Calculated properties

Crystal, System, Theory, Remark, Distance from the attacked Si to the molecule's Cl [Å]
Si₂₇C₁₈O₄₅H₅₄ supercell representing low-k OSG (SiCOH) with 2 terminal methyls per 3 Si, "reaction Si-CH3 + HCl → Si-Cl + CH4 of one molecule with one Si-CH3 bond, after reaction at a single typical site (originally: bond length 1.85 Å, attacked Si with 3 O and 1 C neighbors, departing C with 3 H and 1 Si at 108°, 112° and 113° to the bond)", r2SCAN+rVV10, the glass is a bond-switching model, 2.04
hydrogenated a-SiCN containing 39 atom % H (Si₃₆N₂₂C₂₈H₅₄ supercell), "reaction Si-H + HCl → Si-Cl + H2 of one molecule with one Si-H bond, at one 1.5 Å bond picked as typical, with the attacked Si bonded to 1 H, 1 N and 2 C, and the leaving H to 1 Si, in the product", r2SCAN+rVV10, the glass is a bond-switching model, 2.12
amorphous SiC:H dielectric whose H atomic fraction is 42% (represented by Si₄₀C₄₄H₆₀), "reaction Si-CH3 + HCl → Si-Cl + CH4 of one molecule with one Si-CH3 bond, at one 1.87 Å bond picked for a low transition state, with the attacked Si bonded to 1 H and 3 C, and the leaving C to 3 H and 1 Si at angles of 107°, 112° and 114° to the bond, in the product", r2SCAN+rVV10, the glass is a bond-switching model, 2.09